Q: What does r²SCAN+rVV10 give for Sn2O3 (space group Pca21)?
A: The shear modulus is 37 GPa and the Young's modulus is 89 GPa.

Q: What does r2SCAN give for Y2Sc2SnSiO (space group P4/nmm)?
A: The shear modulus is 52 GPa and the Young's modulus is 131 GPa.

Task: estimate the r2SCAN result for Ce2Ta2C3 (space group Cmmm).
Answer: shear modulus 116 GPa and Young's modulus 292 GPa

Q: What does r2SCAN give for Be3AlN3 (space group P63/mmc)?
A: The shear modulus is 201 GPa and the Young's modulus is 471 GPa.

Task: estimate the r²SCAN+rVV10 result for TcIn15Al16Sb31Se (space group Cm).
Answer: shear modulus 26 GPa and Young's modulus 66 GPa

Q: What does r²SCAN+rVV10 give for RbCa2AsBr2 (space group P-3m1)?
A: The shear modulus is 17 GPa and the Young's modulus is 44 GPa.

Q: What does r2SCAN give for NaRhSi2O6 (space group C2/c)?
A: The shear modulus is 71.6 GPa and the Young's modulus is 183 GPa.

Task: estimate the r2SCAN result for CsTiTa2S6 (space group P-62m).
Answer: shear modulus 18 GPa and Young's modulus 47 GPa